With DFT-r2SCAN, we obtain for monoclinic CuScBiCrO6 in Cm, #8 (remark: doubtful: the cell and its end members may not have kept one structure) an excess enthalpy over a mechanical mixture of C2/m CuBi2CrO6 and C2/m CuSc2CrO6 of 18.83 meV/atom.